Ge2LaRe4 (space group Pnnm) | PBEsol | shear modulus μ 96 GPa | elastic modulus 250 GPa
Ni2ScY (space group Amm2) | r2SCAN | shear modulus μ 22 GPa | elastic modulus 61 GPa
PbPa2O6 (space group I4/mmm) | r2SCAN | shear modulus μ 64 GPa | elastic modulus 171 GPa
Cu7KS4 (space group P1) | r2SCAN | shear modulus μ 21 GPa | elastic modulus 56 GPa
OsIr2 (space group Immm) | r2SCAN+rVV10 | shear modulus μ 275 GPa | elastic modulus 674 GPa
PtTl (space group P63/mmc) | r2SCAN | shear modulus μ 31 GPa | elastic modulus 84 GPa
Hf3Zr3O10Se2 (space group P21/c) | r2SCAN+rVV10 | shear modulus μ 92 GPa | elastic modulus 233 GPa
As3CsPrRu4Si (space group P4mm) | r2SCAN | shear modulus μ 45 GPa | elastic modulus 112 GPa
Fe4Mn2Sn6Zr (space group Cmmm) | r2SCAN | shear modulus μ 68 GPa | elastic modulus 167 GPa
SrAs3 (space group C2/m) | r2SCAN+rVV10 | shear modulus μ 27 GPa | elastic modulus 68 GPa
Cu5Y3 (space group P-62m) | r2SCAN | shear modulus μ 19 GPa | elastic modulus 52 GPa
ZnBe4Se4S (space group P21) | r2SCAN+rVV10 | shear modulus μ 52 GPa | elastic modulus 128 GPa
CoPdPt2 (space group P4/mmm) | r2SCAN | shear modulus μ 76 GPa | elastic modulus 204 GPa
RbGaSi2S6 (space group P1) | r2SCAN | shear modulus μ 19 GPa | elastic modulus 46 GPa
Ac3Al2FeO9 (space group C2/m) | r2SCAN+U | shear modulus μ 123 GPa | elastic modulus 305 GPa
Cr2O3 (space group R-3c) | r2SCAN | shear modulus μ 118 GPa | elastic modulus 304 GPa [experiment: shear modulus 123.2 GPa (eskolaite, single crystal, 298 K, isotropic average), Young's modulus 283 GPa (bulk oxide)]
CaZr35 (space group P-6m2) | r2SCAN | shear modulus μ 42 GPa | elastic modulus 108 GPa
NiTh3 (space group Cmcm), NM calculation | r2SCAN | shear modulus μ 34.3 GPa | elastic modulus 88.2 GPa
ClLa2MgO5Y (space group P21/c) | r2SCAN+rVV10 | shear modulus μ 52 GPa | elastic modulus 133 GPa
Hf12MgN6S12 (space group P-31m) | r2SCAN | shear modulus μ 51 GPa | elastic modulus 130 GPa
Fe2GeTa (space group Fm-3m) | r2SCAN | shear modulus μ 100 GPa | elastic modulus 256 GPa
C2Sn2Ti3 (space group R-3m) | r2SCAN | shear modulus μ 82.6 GPa | elastic modulus 207 GPa
Lu2Ni2O7 (space group Fd-3m) | r2SCAN+U | shear modulus μ 125 GPa | elastic modulus 316 GPa
AlNSiTe2 (space group P3m1) | r2SCAN+rVV10 | shear modulus μ 20 GPa | elastic modulus 49 GPa